First-principles data

rev-vdW-DF2 run on the reaction ring-C6* → chain-C6* on Ru(0001), chain-C6: a chain of bare carbon atoms, ring-C6: a ring of bare carbon atoms (remark: not checked against measurements) finished: energy change of the surface reaction, each species adsorbed on its own = -0.49 eV
rev-vdW-DF2 run on transition state for diffusion of F into the Si-terminated C54-TiSi2(111) surface, axes a < b < c, the most weakly bound atom of an adsorbed layer of 10.3 F atoms/nm² (7 per cell), with the others left on the surface, between its most stable site on the surface and that up to 2.15 Å deep (remark: the clean surface is partly reconstructed; the layer reconstructs the surface, and other reconstructions may be lower; a whole plane shifted sideways, so it may depend on the slab's size; the saddle leads to a state with a displaced host atom) finished: F height above the topmost atoms of the clean surface = -0.95 Å, distance from the fluorine atom to its nearest silicon neighbor = 1.97 Å, distance from the fluorine atom to its nearest titanium neighbor = 2.02 Å, distance d_F–F to the nearest neighbouring F of the overlayer = 3.92 Å, net Bader charge of F = -0.89 e
RPBE//r²SCAN+rVV10 run on β-ZrF4(-111), reaction Zr(HCOO)* + F* + HCOOH(g) → Zr(HCOO)2* + HF(g) at a top Zr atom (originally bonded to 6 F), 1.80 nm² cell (remark: not checked against measurements) finished: ΔE_rxn for the ligand-uptake step = 0.52 eV
ωB97M-V//ωB97X-D3(BJ) run on gas-phase dissociative electron attachment e⁻ + Ti(OiPr)3 → Ti(OiPr)2 + OiPr⁻ (remark: not checked against measurements) finished: thermodynamic threshold energy at 0 K = 2.93 eV
RPBE//PBE0-D3(BJ) run on the gas-phase reaction AlHBr2 → AlBr + HBr (remark: the same calculation in ωB97M-V missed its lab check on main-group barriers) finished: enthalpy barrier at 298 K for one step = 221.7 kJ/mol
CCSD(T)//ωB97X-D3(BJ) run on protolytic elimination of HF from HfF₄ + N₂H₄ to form Hf(NH₂NH)F₃ in the gas phase (remark: the same calculation in ωB97M-V missed its lab check on transition metals' reaction enthalpies) finished: enthalpy of reaction at 298 K = 51.5 kJ/mol
r²SCAN+rVV10 run on porous organosilicate glass (SiCOH) with two methyl groups to three Si (modelled as Si27C18O45H54), reaction Si-O + H2O → Si-OH + H-O of one molecule with one Si-O bond, at one 1.63 Å bond picked for a low product, with the attacked Si bonded to 3 O and 1 C, and the leaving O to 2 Si at an angle of 160° to the bond, at the transition state (remark: the glass is a bond-switching model) finished: net atomic charge on the attacked Si (Bader) = 3.14 e, partial charge (Bader) on the leaving O = -1.53 e, q_Bader(O of the molecule) = -1.41 e, Bader charge of the transferred hydrogen = 0.67 e
transition-state theory on r²SCAN+rVV10 run on clean Co(0001) surface, bis(ethylcyclopentadienyl)ruthenium adsorbed on a full inhibitor layer of acetylacetone (enol) (bound by Hacac → C5H7O2* + ½ H2; 2.7 per nm²), less one molecule per cell,, 1.47 nm² cell (remark: not checked against measurements; with estimated vibrations) finished: Arrhenius activation energy of molecular desorption at 250 °C = 0.90 eV, log10(A_des / s⁻¹) for molecular desorption at 250 °C = 18.2, log10 k_des (k_des in s⁻¹) for desorption of the intact molecule at 150 °C = 7.5, log10 k_des (k_des in s⁻¹) for desorption of the intact molecule at 250 °C = 9.6, log10 k_des (k_des in s⁻¹) for desorption of the intact molecule at 350 °C = 11.0
LAK run on LiPt₂ (Fd3̄m), r2SCAN structure finished: ρ₀λ product (constant mean free path approximation) = 12.6 ×10⁻¹⁶ Ω m²
scalar-relativistic r²SCAN run on an isolated pair of neutral B and Ta atoms, lowest electronic state found finished: energy of the next electron configuration found above the lowest at 0.15 Å separation = 0.77 eV, energy of the next electron configuration found above the lowest at 0.2 Å separation = 0.23 eV, energy of the next electron configuration found above the lowest at 0.25 Å separation = 0.33 eV, energy of the next electron configuration found above the lowest at 0.3 Å separation = 0.97 eV, energy of the next electron configuration found above the lowest at 0.35 Å separation = 0.92 eV, energy of the next electron configuration found above the lowest at 0.4 Å separation = 0.83 eV
r²SCAN+rVV10//rev-vdW-DF2 run on Al(CH₂CHCH₂)(CH₃)₂ on the Al/Ir-terminated (110) surface of IrAl (remark: the same calculation in rev-vdW-DF2 missed its lab check on binding energies; some starts fell apart, so it may be short-lived) finished: Gibbs free energy change on adsorption (harmonic) at 200 °C and 10 Pa = -1.66 eV, Gibbs free energy change on adsorption (harmonic) at 300 °C and 10 Pa = -1.34 eV, Gibbs free energy change on adsorption (harmonic) at 400 °C and 10 Pa = -1.02 eV
transition-state theory on ωB97M-V//r²SCAN+rVV10 run on amorphous SiO2 with 4.1 OH per nm², reaction [C4H9O3P]H* + HfCp(NMe2)3 → [C4H9O3P]Hf(C5H5)(NMe2)2* + HNMe2 (HfCp(NMe2)3 = (cyclopentadienyl)tris(dimethylamido)hafnium) at a full inhibitor layer of butylphosphonic acid (bound by BuPO3H2 + OH* → PC4H10O3* + H2O; 3.4 per nm²), less one molecule per cell,, 1.45 nm² cell, gas at 10 Pa (remark: not checked against measurements; an upper limit; one patch of a glass that a learned potential made; the slab has a lower form; with estimated vibrations) finished: lg of the reactive collision probability at the surface at 250 °C = 0.0
HSE06 run on GaAs, Sb replacing Ga (Sb_Ga), neutral (remark: rough, as its electronic state depends on the k-points) finished: separation between the antimony atom and each of its 4 nearest arsenic atoms = 2.71 Å
HSE06+rVV10 on r²SCAN+rVV10 geometries run on one W atom on a perfect InSe monolayer without a substrate (remark: not checked against measurements; a trap on the path costs more to leave) finished: trans-sheet penetration energy barrier measured from the as-landed position = 0.11 eV
PBEsol run on (001)-oriented rock-salt MgO/CaO superlattice, 3 and 1 cation planes in turn, stress-free, space group P4/mmm, pseudocubic axes a ≤ b (remark: the same calculation in r2SCAN+rVV10 missed its lab check) finished: soft-mode frequency along the a axis = 243 cm⁻¹, frequency of the b-polarised soft phonon = 243 cm⁻¹, frequency of the soft mode polarized along c = 194 cm⁻¹, relative weight of the soft mode in the phonon part of the permittivity (E ∥ a) = 0.87, soft-mode fraction of the ionic dielectric constant along b = 0.87, ratio of the soft-mode dielectric strength to the ionic permittivity along c = 0.60
LAK on r²SCAN geometries run on reduced-density amorphous InGaZnO₄ (ρ = 5.53 g cm⁻³), O atom (bonded to 1 In, 1 Ga and 1 Zn; 3.53 Å from the defect) at an O vacancy (charge +2; the missing O was bonded to 2 In, 1 Ga and 1 Zn; nearest metals Zn at 2.2 Å, In at 2.5 Å, In at 2.6 Å, Ga at 3.0 Å and Ga at 3.3 Å) (remark: such values missed their lab check; a learned potential made the glass; includes a lasting rearrangement of the glass) finished: C_Q (e²qQ/h) of ¹⁷O = 5.02 MHz